Computed values

[r2SCAN] rhombohedral La3SnO (space group R-3m, No. 166), N replacing O, site fraction 1/7: energy of substitution = 2.5 eV
[PET-MAD-S 1.6 (machine-learned potential)] L12 NbIr3, Pd replacing Ir, site fraction 1/24: energy of substitution = 0.5 eV
[HSE06] tetragonal MgNiSi (space group I4/mmm, No. 139), Al replacing Si, site fraction 1/10 (remark: doubtful: it includes the strain energy of another functional's geometry): energy of substitution = 0.5 eV
[r2SCAN] triclinic Sc6Ge2PS3 (space group P-1, No. 2), Cl replacing S (site 2 of 2), site fraction 1/9: energy of substitution = 1.1 eV
[r2SCAN] TaW2Mo (space group P4/mmm), Nb substituting for Ta, 1 in 8: energy of substitution = 0.2 eV
[PBEsol] monoclinic K2Te5 (space group C2/m, No. 12), As replacing Te (4-fold site), site fraction 1/20 (remark: doubtful): energy of substitution = 0.8 eV
[PBEsol] beta-Ti3Au (space group Pm-3n, No. 223), Mo replacing Ti, site fraction 1/24: energy of substitution = 0.2 eV
[LDA] In4NPAs2 (space group Pmm2), Ge substituting for P, 1 in 4 (remark: doubtful: it includes the strain energy of another functional's geometry): energy of substitution = 1.2 eV
[HSE06] tetragonal BaZn3Al4 (space group P4/mmm, No. 123), Ge replacing Al, site fraction 1/16 (remark: doubtful: it includes the strain energy of another functional's geometry): energy of substitution = 0.0 eV
[PBEsol] rhombohedral ordered In0.4Al0.6P0.6Sb0.4 (space group R3m, No. 160), Ge replacing In (next to 1 P and 3 Sb), site fraction 1/8: energy of substitution = 0.5 eV
[PET-OMAD-S (machine-learned potential)] cubic CuSbTe (space group P213, No. 198), I replacing Te, site fraction 1/8: energy of substitution = 0.2 eV
[PBEsol] InAlP2 (space group Pm), Pb substituting for In (site 3 of 3), 1 in 6: energy of substitution = 1.5 eV
[LDA] rhombohedral ordered Mg0.5Hg0.5O (space group R-3m, No. 166), Ca replacing Mg, site fraction 1/13 (remark: doubtful: it includes the strain energy of another functional's geometry): energy of substitution = -0.6 eV
[N12] tetragonal Fr2AsCl5 (space group I4mm, No. 107), Te replacing Cl (site 2 of 2), site fraction 1/20 (remark: doubtful: it includes the strain energy of another functional's geometry): energy of substitution = 2.8 eV
[PBEsol] C15 NbCo2, Pb replacing Co, site fraction 1/16: energy of substitution = 2.2 eV
[optB88-vdW] TaReS4 (space group P-1), Cl substituting for S (site 3 of 4), 1 in 24 (remark: doubtful: it includes the strain energy of another functional's geometry): energy of substitution = -0.3 eV
[r2SCAN] orthorhombic ordered Hg0.6Zn0.4Te (space group F222, No. 22), I replacing Te (site 2 of 3), site fraction 1/15: energy of substitution = 0.5 eV
[LDA] SnSi9 (space group Cm), Al substituting for Si (site 4 of 5), 1 in 45 (remark: doubtful: it includes the strain energy of another functional's geometry): energy of substitution = 0.6 eV
[rev-vdW-DF2] trigonal Ba3Sc2BiO9 (space group P-3m1, No. 164), Ca replacing Ba (site 2 of 2), site fraction 1/6 (remark: doubtful: it includes the strain energy of another functional's geometry): energy of substitution = 0.6 eV
[HSE06] Mg2InBi (space group Pmmn), Hg substituting for In, 1 in 8 (remark: doubtful): energy of substitution = -0.3 eV
[r2SCAN] BeP2 (space group C2/c), Mg substituting for P (site 2 of 5), 1 in 32: energy of substitution = 2.6 eV
[HSE06] monoclinic Sc4In2AlN7 (space group C2/m, No. 12), Ti replacing Sc (site 2 of 2), site fraction 1/8 (remark: doubtful: it includes the strain energy of another functional's geometry): energy of substitution = 1.2 eV
[r2SCAN] tetragonal BaSc2Pt2 (space group I4/mmm, No. 139), Ti replacing Sc, site fraction 1/10: energy of substitution = 0.8 eV
[r2SCAN+D3(BJ)-ATM] chalcopyrite cadmium silicon diphosphide, Na replacing Cd, site fraction 1/8: energy of substitution = 1.1 eV
[PET-OMAD-S (machine-learned potential)] orthorhombic Pd3Ni4Ge4 (space group Imm2, No. 44), Sb replacing Ge (9-fold site), site fraction 1/12: energy of substitution = 0.7 eV
[r2SCAN] rhombohedral TlCoB2O6 (space group R-3, No. 148), Mn replacing Co, site fraction 1/4 (remark: doubtful: the cells may be in different spin or electronic states, so their differences needn't come from the stated change): energy of substitution = -1.4 eV
[PET-OMAD-S (machine-learned potential)] tetragonal VIr6Rh (space group P4/mmm, No. 123), Nb replacing vanadium, site fraction 1/4: energy of substitution = -0.1 eV
[PBEsol] CdHgTe2 (space group P3m1), Sb substituting for Hg, 1 in 9 (remark: doubtful): energy of substitution = 1.5 eV
[MS1] triclinic Cs2Hg3Sn2S8 (space group P-1, No. 2), Bi replacing Hg (3-fold site), site fraction 1/6 (remark: doubtful: it includes the strain energy of another functional's geometry): energy of substitution = 1.4 eV
[HSE06] rhombohedral ordered In0.75Al0.25Sb (space group R3m, No. 160), Te replacing Sb (site 4 of 4), site fraction 1/16 (remark: doubtful: it includes the strain energy of another functional's geometry): energy of substitution = 0.4 eV
[HSE06] TbCu4In (space group F-43m), Ag substituting for Cu, 1 in 16 (remark: doubtful: it includes the strain energy of another functional's geometry): energy of substitution = 0.2 eV
[r2SCAN] hexagonal KSrSb (space group P63/mmc, No. 194), Cs replacing K, site fraction 1/16: energy of substitution = 0.4 eV